{"compound": "gaseous RhS", "system": "name: rhodium monosulfide", "method": "ωB97M-V without VV10//ωB97X-D3(BJ)", "μ [D]": 3.79}
{"compound": "sapphire (aluminum oxide)", "system": "complex of N substituting for O and an O vacancy defect, charge -1, C1 symmetry, atom: the defect's N, with 4 Al as neighbours", "method": "r²SCAN", "maximum eigenvalue of the atom's 3×3 on-site Hessian block (all other atoms frozen) [eV/Å²]": 37.1, "on-site force constant along the intermediate principal axis (all other atoms fixed) [eV/Å²]": 28.0, "self-force constant along the softest principal axis with the rest of the lattice frozen [eV/Å²]": 16.3}
{"compound": "one Ni adatom on free-standing monolayer 1T-PtSe2 with one Pt vacancy", "method": "r²SCAN+rVV10", "remark": "not checked against measurements; a much deeper state that heals the lattice may be missing; a lower state that displaces an atom of the sheet isn't counted", "out-of-plane migration barrier through the layer, starting at the deepest site [eV]": 1.50}
{"compound": "P_S point defect in suspended monolayer 1T-PtS2", "method": "HSE06", "remark": "a hybrid suits the metal reservoir poorly; not checked against measurements", "formation energy when neutral (from black P and α-S) [eV]": 1.12}
{"compound": "dissociative electron attachment to gas-phase GeH2Cl2 yielding H⁻ and GeHCl2", "method": "PBE0-D3(BJ)//ωB97X-D3(BJ)", "remark": "not checked against measurements", "thermochemical threshold E_th(0 K) [eV]": 2.68}
{"compound": "clean ruthenium (0001) surface", "system": "MoOF4 adsorbed, lateral cell area: 1.01 nm²", "method": "RPBE//r²SCAN+rVV10", "remark": "not checked against measurements; the adsorbed molecule has a nearly broken bond", "adsorption energy for molecular (undissociated) adsorption, negative if favorable [eV]": -0.31}
{"compound": "otherwise hydrogen-covered (000-1) face of 4H-SiC with bilayer steps", "system": "reaction SiH2Cl2(g) → SiHCl2* + H* (dissociative adsorption) at two neighbouring atoms of a step's edge (bare Si and bare Si), 2.62 nm² slab cell", "method": "r²SCAN+rVV10", "remark": "a structure isn't fully relaxed; its electronic state is in doubt", "change in zero-point energy from the separated reactants to the product [eV]": 0.06}
{"compound": "zinc blende gallium phosphide", "space_group": "F-43m, cubic", "system": "interstitial Ru", "method": "HSE06", "remark": "a lower state may be missing; less sure for a partly filled d or f shell; this method missed its lab check", "trap level E_t − E_v (+2/+1) [eV]": 0.47, "trap depth E_c − E_t (+2/+1) [eV]": 1.79, "trap level E_t − E_v (+1/0) [eV]": 0.95, "trap depth E_c − E_t (+1/0) [eV]": 1.31, "trap level E_t − E_v (0/-2) [eV]": 1.95, "trap depth E_c − E_t (0/-2) [eV]": 0.31}
{"compound": "adsorbed CH3C on Ir(211)", "method": "rev-vdW-DF2", "d_min(C–Ir), adsorbate C to surface Ir [Å]": 2.01, "C–C bond length in the adsorbate [Å]": 1.49, "d(C–H) in the adsorbate [Å]": 1.10}
{"compound": "rhombohedral BTO", "system": "B substituting for O, optimal growth conditions for doping, B at -0.75 eV and O at -4.62 eV on a chemical-potential scale where the pure elements are 0", "method": "r²SCAN with HSE06 band edges", "remark": "not converged with the cell's size; not checked against measurements", "defect formation energy of the -2 charge state for E_F at the valence band edge [eV]": 11.39}
{"compound": "BN (boron nitride)", "space_group": "F-43m, cubic", "system": "P substituting for B, charge state +2, free-carrier scattering neglected, defect concentration 1 × 10²⁰ cm⁻³", "method": "r²SCAN + T-matrix and Boltzmann transport", "remark": "this method missed its lab check on dopants that give free carriers; the defect's scattering is probably a little low", "lattice thermal conductivity at 300 K with defect scattering from force-constant changes only [W m-1 K-1]": 716}
{"compound": "cyclo-[CH2CH2CH2CHCH] on Si-terminated Mo5Si3(110)", "method": "optB88-vdW//rev-vdW-DF2", "remark": "the same calculation in rev-vdW-DF2 missed its lab check", "ΔE_ads (negative for stable adsorption) [eV]": -1.56, "formation energy w.r.t. CH4(g) + H2(g) [eV]": 3.25}